{"formula": "monoclinic hafnium oxide", "case": "Ti_Hf-N_i, charge +2, C1 symmetry, local vibrational mode: the 2nd highest of 2, an asymmetric O-N-O stretch", "xc": "r2SCAN meta-GGA", "proportion of the vibrational mode's kinetic energy localised on the nitrogen of the defect": 0.61, "fraction of the mode's kinetic energy on one O atom 1.37 Å from the defect N atom": 0.20, "fraction of the mode's kinetic energy on one O atom 1.36 Å from the defect N atom": 0.13}